Simulation summary

At the PBEsol level, Al₂BaGe₂ (Fmmm) shows a DOS within ~0.4 eV of EF of 0.236 states/eV per atom. At the HSE03 level, CaNPZn (P4/nmm) (remark: without LO-TO splitting) shows a highest Γ-point phonon frequency of 928 cm-1. According to PBEsol, Ir7Sn (Fm-3m) has a ΔHf of 0.0 eV per atom. At the HSE06 level, infinite-layer CaCuO₂ ((110)-plane biaxial strain: +1.6%, cell clamped out of plane) shows a DOS within ~0.2 eV of EF of 0.141 states/eV per atom. According to r2SCAN, BiBr₆CsNa₂ (R3) (biaxial ε∥ = -1.2%, (0001) plane) has a lattice parameter a of 7.574 Å, a lattice parameter c of 21.15 Å, a volumetric mass density of 4.112 g cm⁻³, a mean nearest-neighbor separation of 2.957 Å, a distance from sodium to the closest atom in its first coordination shell of 2.931 Å and a maximum first-shell bond length around sodium of 3.063 Å. According to AM05, Nb5In3 (Cmmm) has a DOS within ~0.2 eV of EF of 0.660 states/eV per atom. According to r2SCAN, Ba2HgO2Br2 (C2/m) (+2.4% uniaxial strain along [001]) has a minimum optical phonon frequency ω_min at the Γ point (imaginary modes negative) of 59.75 cm-1, an orientationally averaged electronic relative permittivity εr,∞ of 3.595 and a mean long-wavelength refractive index of 1.896. At the MACE-MPA-0 (machine-learned potential) level, Ba5Sb2OS (P4/mmm) shows a polycrystalline shear modulus in the Voigt-Reuss-Hill approximation of 19.07 GPa, a VRH-averaged elastic modulus E of 47.85 GPa, a C11 of 62.83 GPa, a C12 of 16.58 GPa, a C13 of 17.81 GPa and a C33 of 62.37 GPa.